crystal  symmetry  method  result
ZnMoF$_5$  P2$_1$/c  r2SCAN+U  N$_v$ at 300 K 8.3e+20 cm⁻³; valence-band separation E$_{v1}$ − E$_{v2}$ within the VBM spin channel 0.00 eV; energy distance to the opposite-spin VBM 2.35 eV
KNdP$_4$O$_{12}$ (potassium neodymium tetraphosphate)  C2/c  DFT (r2SCAN)  stiffness coefficient c$_{46}$ 7.9 GPa
Ag2Cd3Cl8  C2/m  r2SCAN+rVV10  effective hole mass along a direction tilted 2° from the normal to the b–c plane 3.5 m0; hole effective mass m$_h$* at 2° from [001] 8.8 m0; hole mass along the b-axis 9.5 m0
BaNiCrS3  Cmcm  DFT (r2SCAN)  number of electrons in occupied 5p states per Ba atom 6.0; Ba 5p-band center vs. E$_F$ (occupied states) -13.63 eV; number of electrons in occupied 3d states per Ni atom 8.7; Ni 3d-band center vs. E$_F$ (occupied states) -2.32 eV; number of electrons in occupied 3d states per Cr atom 4.7; Cr 3d-band center vs. E$_F$ (occupied states) -2.90 eV
Ag$_2$TiV$_2$Se$_6$  C2/m  DFT (r2SCAN)  magnetization M 0.36 μB/atom
Sc$_2$RuCu$_2$  I4/mmm  DFT (r2SCAN)  shortest Cu–Cu bond length 2.56 Å; first-neighbor distance r(Sc–Ru) 2.75 Å
Ca2Ga2SiO6(OH)2  I-42m  hybrid DFT (HSE06)  theoretical smallest valence-to-conduction band separation at the same k-point 5.54 eV; theoretical band-gap energy (incl. SOC) 5.54 eV
Y$_3$ScIn$_4$  P4/mmm  DFT (r2SCAN)  K$_0$ 64 GPa
SrPd$_4$Si$_4$  P4$_2$/nmc  DFT (r2SCAN)  DOS(E$_F$) 0.30 per eV per atom
Co$_2$OF$_3$  Imma  r2SCAN+U  first-neighbor distance r(Co–O) 1.74 Å; first-neighbor distance r(Co–F) 1.98 Å
Li$_4$Fe$_2$O$_5$  Cmmm  hybrid DFT (HSE06)  theoretical band gap 3.44 eV
C$_6$H$_9$AsO$_6$ (arsenic(III) acetate)  R3c  r2SCAN+rVV10  number of electrons in occupied 4p states per As atom 1.7; DOS-weighted average of E − E$_{VBM}$ over occupied As 4p states -3.71 eV; number of electrons in occupied 2p states per O atom 4.6; DOS-weighted average of E − E$_{VBM}$ over occupied O 2p states -3.31 eV